Computed values

Task: estimate the r²SCAN+rVV10 result for a surface O atom (bonded to 2 H and Al; donating an H bond to Cl, donating an H bond to O; level with the adsorbate-free surface's top heavy atom) beside intact adsorbed SiCl4 on AlN(0001), with OH on three in four of the top Al atoms and H2O on the rest (coverage 1.00 per nm²) (remark: the slab has an unscreened polarization field; the surface is metastable, as it has a lower form; partly dissociated, with a bond stretched by over 18%; a bond of the surface opens).
Answer: shortest bond length O-H 1.00 Å, longest bond length O-H 1.03 Å, bond length O-Al 1.81 Å, hydrogen-bond length from H to its acceptor (donated to Cl) 1.89 Å and hydrogen-bond length from H to its acceptor (donated to O) 1.52 Å

Q: What does r²SCAN+rVV10 give for a surface O atom (bonded to 2 H and 3 Mg; donating an H bond to F, donating an H bond to O; 0.2 Å above the adsorbate-free surface's top heavy atom) beside intact adsorbed WF6 on hydroxylated MgO(111), with 13.1 bridging OH per nm² (coverage 1.09 per nm²) (remark: at best metastable, as a reacted form is lower; a bond of the surface opens)?
A: The shortest bond length O-H is 0.98 Å, the longest bond length O-H is 1.02 Å, the shortest bond length O-Mg is 2.14 Å, the longest bond length O-Mg is 2.35 Å, the hydrogen-bond length from H to its acceptor (donated to F) is 1.44 Å and the hydrogen-bond length from H to its acceptor (donated to O) is 1.93 Å.